crystal & symmetry & system & functional & remark & result \\
\hline
hexagonal GeO$_2$ & - & point defect $\mathrm{Ta_{i}}$ & HSE06 & the guest may have taken a host atom's site; this charge state isn't settled & closest tantalum–oxygen distance, charge state +4 1.83 Å; closest tantalum–oxygen distance, charge state +3 1.80 Å; closest tantalum–oxygen distance, charge state +1 1.81 Å \\
tetragonal PbTiO$_3$ & - & point defect $\mathrm{Ta_{i}}$ & HSE06 & this charge state isn't settled & closest tantalum–oxygen distance, charge state -1 1.97 Å \\
monoclinic HfO$_2$ & P2$_1$/c, monoclinic & point defect $\mathrm{Ta_{Hf}}$ & HSE06 & - & closest tantalum–oxygen distance, charge state +1 1.94 Å; Ta off-site displacement, q = +1 0.02 Å; closest tantalum–oxygen distance, charge state 0 2.01 Å; Ta off-site displacement, q = 0 0.03 Å; closest tantalum–oxygen distance, charge state -1 2.09 Å; Ta off-site displacement, q = -1 0.06 Å \\
tausonite (SrTiO$_3$) & - & point defect $\mathrm{Ta_{i}}$ & HSE06 & this charge state isn't settled & closest tantalum–oxygen distance, charge state +5 1.82 Å \\
ZnInGaO$_4$ & R3m, rhombohedral & point defect $\mathrm{Ta_{Zn}}$ & HSE06 & this charge state isn't settled & closest tantalum–oxygen distance, charge state +3 1.87 Å; Ta off-site displacement, q = +3 0.04 Å \\
trigonal YOF & - & point defect $\mathrm{Ta_{Y}}$ & DD-RSH-CAM & - & closest tantalum–oxygen distance, charge state -2 2.01 Å; Ta off-site displacement, q = -2 0.97 Å; closest tantalum–oxygen distance, charge state -3 1.90 Å; Ta off-site displacement, q = -3 0.74 Å \\
YAG (Y$_3$Al$_5$O$_{12}$) & Ia$\bar{3}$d, cubic & point defect $\mathrm{Ta_{Y}}$ & DD-RSH-CAM & - & closest tantalum–oxygen distance, charge state +2 2.07 Å; Ta off-site displacement, q = +2 0.01 Å; closest tantalum–oxygen distance, charge state +1 2.15 Å; Ta off-site displacement, q = +1 0.00 Å; closest tantalum–oxygen distance, charge state 0 2.25 Å; Ta off-site displacement, q = 0 0.00 Å \\
ZrO$_2$ & P4$_2$/nmc, tetragonal & point defect $\mathrm{Ta_{Zr}}$ & DD-RSH-CAM & this charge state isn't settled & closest tantalum–oxygen distance, charge state -3 2.05 Å; Ta off-site displacement, q = -3 0.55 Å \\